Computed values

crystal  space group  system  method  remark  max. stable charge state q [e]  lowest charge state that is stable [e]
1T-HfS$_{2}$  P$\bar{3}$m1  S-site I  HSE06  a further charge may be stable; this method missed its lab check  1  0.00
ordered InAs$_{0.25}$P$_{0.75}$  P$\bar{4}$3m  P-site Te, ordered alloy  HSE06  this method missed its lab check  1  0.00
zinc-blende CdS  -  Pt interstitial  DD-RSH-CAM  a lower state may be missing; a further charge may be stable; this method missed its lab check  2  0.00
rhombohedral Bi$_{2}$Se$_{3}$  R$\bar{3}$m  Bi-site Hf  DD-RSH-CAM  a further charge may be stable; this method missed its lab check  1  0.00